Calculated properties

According to r²SCAN+rVV10, cubic Au(100) deposited on cubic Li$_2$AgSb(100) has a shortest distance across of 2.58 Å and an interface dipole of 1.91 eV.

At the r²SCAN+rVV10 level, Fm-3m Ir2P(110) on P42/mnm SnO2(110) shows a shortest distance across of 1.74 Å and an interface dipole of -1.10 eV.